Simulation summary

CaY2F8 (space group Cm)
functional: r2SCAN
B/G ratio: 2.00
longitudinal elastic wave velocity (vl): 5.49 km s⁻¹
transverse wave speed cT: 3.00 km s⁻¹
mean sound velocity vm: 3.35 km s⁻¹
TD: 426 K
κL,min: 1.2 W/m-K

As3InNi4Sr2 (space group #115)
functional: r2SCAN
remark: metallic, and in good metals electrons carry most of the heat
B/G ratio: 2.25
longitudinal elastic wave velocity (vl): 4.69 km s⁻¹
transverse wave speed cT: 2.48 km s⁻¹
mean sound velocity vm: 2.77 km s⁻¹
TD: 315 K
κL,min: 0.79 W/m-K

tetragonal YOF (space group P4/nmm)
functional: r2SCAN
B/G ratio: 2.39
longitudinal elastic wave velocity (vl): 6.42 km s⁻¹
transverse wave speed cT: 3.33 km s⁻¹
mean sound velocity vm: 3.73 km s⁻¹
TD: 468 K
κL,min: 1.3 W/m-K

Hf4AuSi4 (space group C2/m)
functional: r2SCAN
remark: metallic, and in good metals electrons carry most of the heat
B/G ratio: 1.74
longitudinal elastic wave velocity (vl): 5.08 km s⁻¹
transverse wave speed cT: 2.90 km s⁻¹
mean sound velocity vm: 3.22 km s⁻¹
TD: 373 K
κL,min: 0.92 W/m-K

AlCoRuTa (space group #216)
functional: r2SCAN
remark: metallic, and in good metals electrons carry most of the heat
B/G ratio: 2.11
longitudinal elastic wave velocity (vl): 5.82 km s⁻¹
transverse wave speed cT: 3.14 km s⁻¹
mean sound velocity vm: 3.50 km s⁻¹
TD: 434 K
κL,min: 1.2 W/m-K

Ba8Si (space group #139)
functional: r2SCAN
remark: metallic, and in good metals electrons carry most of the heat
B/G ratio: 2.02
longitudinal elastic wave velocity (vl): 1.99 km s⁻¹
transverse wave speed cT: 1.08 km s⁻¹
mean sound velocity vm: 1.21 km s⁻¹
TD: 93 K
κL,min: 0.16 W/m-K

FeO6Pt2 (space group #162)
functional: r2SCAN
remark: metallic, and in good metals electrons carry most of the heat
B/G ratio: 2.44
longitudinal elastic wave velocity (vl): 5.65 km s⁻¹
transverse wave speed cT: 2.91 km s⁻¹
mean sound velocity vm: 3.26 km s⁻¹
TD: 441 K
κL,min: 1.3 W/m-K

F6MgPt (space group #148)
functional: r2SCAN
B/G ratio: 1.21
longitudinal elastic wave velocity (vl): 3.69 km s⁻¹
transverse wave speed cT: 2.31 km s⁻¹
mean sound velocity vm: 2.54 km s⁻¹
TD: 329 K
κL,min: 0.87 W/m-K

In2Se3Zr (space group #11)
functional: r2SCAN+rVV10
B/G ratio: 1.99
longitudinal elastic wave velocity (vl): 2.63 km s⁻¹
transverse wave speed cT: 1.44 km s⁻¹
mean sound velocity vm: 1.61 km s⁻¹
TD: 160 K
κL,min: 0.34 W/m-K

MgNi7P2 (space group #139)
functional: r2SCAN
remark: metallic, and in good metals electrons carry most of the heat
B/G ratio: 2.24
longitudinal elastic wave velocity (vl): 6.35 km s⁻¹
transverse wave speed cT: 3.36 km s⁻¹
mean sound velocity vm: 3.75 km s⁻¹
TD: 493 K
κL,min: 1.4 W/m-K

NiO6Pt2Zn (space group #65)
functional: r2SCAN+U
B/G ratio: 3.13
longitudinal elastic wave velocity (vl): 5.83 km s⁻¹
transverse wave speed cT: 2.76 km s⁻¹
mean sound velocity vm: 3.10 km s⁻¹
TD: 420 K
κL,min: 1.3 W/m-K

Al4SnO7 (space group Pmn21)
functional: r2SCAN
B/G ratio: 1.43
longitudinal elastic wave velocity (vl): 5.46 km s⁻¹
transverse wave speed cT: 3.29 km s⁻¹
mean sound velocity vm: 3.64 km s⁻¹
TD: 454 K
κL,min: 1.2 W/m-K